First-principles data

compound	symmetry	theory	average on-site harmonic force constant for copper [N/m]	average on-site harmonic force constant for nickel [N/m]	average on-site harmonic force constant for manganese [N/m]	average on-site harmonic force constant for oxygen [N/m]
Cu2NiMn3O8	R-3m	r²SCAN+U	99	229	379	189